With r2SCAN+rVV10, we obtain for LaY3Se6 (space group P21/m) a nearest-neighbour bond length d(Y–Se) of 2.77 angstrom and a nearest-neighbour bond length d(La–Se) of 3.05 angstrom.
Calculations on Y$_2$Cu$_2$Ag (space group P4/mbm) with r2SCAN yield an avg. Bader vol. (Y) of 16.2 Å³, an avg. Bader vol. (Cu) of 21.1 Å³ and an avg. Bader vol. (Ag) of 27.2 Å³.
With r2SCAN, we obtain for Zr$_4$PdAg (space group Cmmm) a nearest-neighbour bond length d(Zr–Ag) of 2.96 angstrom and a nearest-neighbour bond length d(Zr–Pd) of 2.96 angstrom.
With r2SCAN, we obtain for BiRuO$_4$ (space group P2$_1$/c) (remark: elastically unstable) an elastic stiffness constant C$_{46}$ of -18.0 GPa.
Calculations on Ta$_6$PtAl (space group Pm-3) with r2SCAN yield a density of states at the Fermi energy of 1.06 per eV per atom.
With r2SCAN+rVV10, we obtain for Ba$_2$NiIrSi$_2$ (space group P-4m2) an electric field gradient (EFG) V$_{zz}$ at barium nuclei of -11.1 ×10²¹ V/m², a Ba quadrupolar asymmetry parameter η$_Q$ of 0.04, an absolute value of the nuclear quadrupole coupling constant of barium of 63.6 MHz, a highest ν$_{NQR}$(Ba) of 31.8 MHz, an electric field gradient (EFG) V$_{zz}$ at nickel nuclei of -1.77 ×10²¹ V/m² and a Ni quadrupolar asymmetry parameter η$_Q$ of 0.00.
With r2SCAN, we obtain for MnCo$_2$Pt$_9$ (space group P4/mmm) a product of resistivity and electron mean free path along the least favourable axis of 10.3 ×10⁻¹⁶ Ω m² and a current spin polarization of 16 %.
Calculations on ScRu$_6$P$_4$ (space group P-6m2) with r2SCAN yield a product of resistivity and electron mean free path along the least favourable axis of 43.7 ×10⁻¹⁶ Ω m².